Computed values

crystal & case & theory & remark & result \\
\hline
a-HfO$_2$ slab with 6.7 surface OH per nm² & tris(cyclopentadienyl)lanthanum adsorbed on a full inhibitor layer of aniline (bound by aniline + OH* → C6H6N* + H2O; 4.2 per nm²), less one molecule per cell,, lateral cell area: 1.19 nm² & HSE06-D3(BJ)//r²SCAN+rVV10 & not checked against measurements; one patch of a glass that a learned potential made & adsorption energy for molecular (undissociated) adsorption, negative if favorable -1.15 eV \\
clean TiN (100) facet & reaction C4H7O2* + H2 → nPrCOOH + H* at a full inhibitor layer of butanoic acid (bound by nPrCOOH → C4H7O2* + ½ H2; 5.6 per nm²), lateral cell area: 1.78 nm² & r²SCAN+rVV10 & this method missed its lab check on layers' densities and losses; other bonds change too & ΔE‡ (from the adsorbed state) 2.55 eV; apparent barrier (transition state vs. separated reactants) 2.51 eV; ΔE$_{rxn}$ (separated reactants → adsorbed products) 1.33 eV; energy of the separated products relative to the separated reactants 2.84 eV; E$_{des}$ of the gaseous product 1.52 eV \\